Compound & Space group & System & Functional & Remark & Highest zone-center phonon frequency [cm⁻¹] \\
\hline
trigonal AgAlSe$_2$ (silver aluminum selenide) & P3m1 & +1.5% uniaxial deformation along [1$\bar{1}$00] & PBEsol & without LO-TO splitting & 357 \\
rhombohedral AuLaO$_3$ & R$\bar{3}$c & - & r2SCAN & without LO-TO splitting & 535 \\
trigonal Al$_2$In$_2$PSb$_3$ & P3m1 & - & PBEsol & without LO-TO splitting & 405 \\
tetragonal AlZr$_2$ & I4/mcm & - & HSE06 & without LO-TO splitting & 363 \\